Task: estimate the r2SCAN+rVV10 result for rhombohedral Sc1 Si1 Te3 in R-3.
Answer: net magnetization 0.00 μ_B/atom

Q: What does DFT-PBE give for ThNb2Si2C in P4/mmm?
A: The net magnetization is 0.00 μ_B/atom.

Q: What does DFT-r2SCAN give for tetragonal Hg1 Pb1 Y1 in I4/mmm?
A: The net magnetization is 0.00 μ_B/atom.

Q: What does r2SCAN+rVV10 give for rock-salt KI?
A: The net magnetization is 0.00 μ_B/atom.

Task: estimate the r2SCAN+rVV10 result for triclinic Cl1 F3 O1 in P-1.
Answer: net magnetization 0.00 μ_B/atom

Task: estimate the r2SCAN+rVV10 result for rhombohedral Al1 Hf2 N3 in R3m.
Answer: net magnetization 0.00 μ_B/atom

Task: estimate the DFT-r2SCAN result for LiThRuSn in F-43m.
Answer: net magnetization 0.00 μ_B/atom

Q: What does DFT-r2SCAN give for Hf3F11 in P1?
A: The net magnetization is 0.00 μ_B/atom.